r²SCAN ΔSCF on r²SCAN+rVV10 geometries gives a surface Ni atom (bonded to 6 Al and 4 Ni, and to S of the adsorbate; level with the adsorbate-free surface's top heavy atom) beside intact adsorbed EtSH on clean (110)-oriented NiAl surface (θ = 1.08 nm⁻²) (remark: its lab check passed, but had no case like this) a Ni 2p3/2 core-level binding energy relative to EF (calibrated against one experimental peak) of 852.83 eV, a Ni 2p3/2 binding energy shift relative to the substrate peak of -0.04 eV, a Ni 2p3/2 BE shift from the substrate line (initial-state part only) of 0.09 eV and a final-state contribution to the Ni 2p3/2 core-level shift relative to the substrate peak of -0.13 eV.

r²SCAN ΔSCF on r²SCAN+rVV10 geometries predicts that a surface Ni atom (bonded to 5 Si, and to Cl of the adsorbate; level with the adsorbate-free surface's top heavy atom) beside reacted SnCl4 (split into Cl2Sn (on Ni and Si) and 2 × Cl (on Si)) on pristine (010) facet of Pnma NiSi (smallest lattice constant b) (θ = 0.89 nm⁻²) (remark: its lab check passed, but had no case like this; the thin slab distorts; the surface is metastable, as it has a lower form; its calibration, in a metal, may not carry over; other products may be lower) has a Ni 2p3/2 core-level binding energy relative to EF (calibrated against one experimental peak) of 852.53 eV.